r2SCAN+rVV10 predicts that AsH3 adsorbate on F-modified α-cristobalite SiO2(101) (F: 4.9 nm⁻²) (coverage 0.61 per nm², intact) has a minimum nonbonded As(ads)···Si(surf) distance of 3.94 Å and a largest change in As–H bond distance upon adsorption of -0.002 Å.